DFT results

Within DFT-LDA, CrTi2 (Cmcm) (uniaxial strain ∥ [010]: +1.2%) is found to have an electronic density of states near the Fermi level (within about 0.2 eV) of 1.481 states/eV per atom.
Within r2SCAN meta-GGA, BaIn2SrZn2 (P-3m1) is found to have an electronic density of states near the Fermi level (within about 0.2 eV) of 0.422 states/eV per atom.
Within r2SCAN meta-GGA, Ag5Sn (R32) ((10-10) in-plane biaxial strain of +3.6%, no out-of-plane cell relaxation) is found to have an electronic density of states near the Fermi level (within about 0.2 eV) of 0.276 states/eV per atom, an energy relative to the unstrained structure of 26.58 meV/atom and a mean in-plane stress (negative in compression) of 5.843 GPa.
Within HSE06 hybrid DFT, HfZn2 (P6/mmm) is found to have an electronic density of states near the Fermi level (within about 0.2 eV) of 0.437 states/eV per atom and an average Fermi velocity of 6.269 10⁵ m/s.